- tetragonal HfZr$_{3}$Zn$_{2}$In$_{2}$ (space group I4mm, #107): PET-OMAD-S (machine-learned potential) shear modulus (Hill average) 45.70 GPa, Young's modulus (Hill average) 119.1 GPa, highest zone-centre vibration of the computed cell 219.0 cm⁻¹, energy of mixing from Zr2ZnIn and Hf2ZnIn in the P4/mmm structure -1.464 meV/atom, Poisson's ratio (Hill average) 0.303, longitudinal speed of sound in a polycrystal 4.314 km/s
- monoclinic Cs$_{3}$Bi$_{3}$Te$_{2}$SSe$_{3}$ (space group Cm, #8): PET-OMat-S (machine-learned potential) bulk modulus 27 GPa
- Mg2Hg2ZnTe5 (space group R3m): GGA-PBEsol (remark: without LO-TO splitting) highest zone-center phonon frequency 269 cm-1
- B19 VPt: MACE-MPA-0 (machine-learned potential) (remark: without LO-TO splitting) highest zone-center phonon frequency 217 cm-1